Compound & Symmetry & Case & Theory & Remark & Result & expt. \\
\hline
MnCdTe2 & P3m1 & (11-20) face, 9.0 Å thick & r²SCAN & not the ground state & valence band maximum below the vacuum level 5.16 eV & - \\
Ca6As3BrCl2 & P31m & - & PBE & - & computed band-gap energy 2.02 eV & - \\
SiO2 & I-4 & (1 1 0) face, 18.8 Å thick & AM05 & - & valence band maximum below the vacuum level 8.14 eV & SiO2 (amorphous): ionisation energy 9.4 eV \\
NiFeTe2 & P-3m1 & (11-20) face, 7.8 Å thick & PBE+rVV10L & doubtful & WF 4.32 eV & - \\
GeBi2Se2Te2 & R3m & 2D form, 1-layer slab & rev-vdW-DF2 & doubtful & conduction band minimum below the vacuum level 4.37 eV & - \\
3C-SiC & - & (1 1 0) face, 7.7 Å slab, dangling bonds saturated with H & LDA & doubtful: it includes the strain energy of another functional's geometry & surface formation energy with respect to the bulk and H2 molecules -0.402 J/m² & - \\
CaFCl & P63/mmc & (11-20) face, 7.9 Å thick & PBE & - & conduction band minimum below the vacuum level 1.75 eV & - \\
Al4GaSb5 & Cm & - & r²SCAN & - & unit-cell parameter a 7.553 Å; unit-cell edge length b 21.81 Å; cell parameter along the c axis 4.361 Å & - \\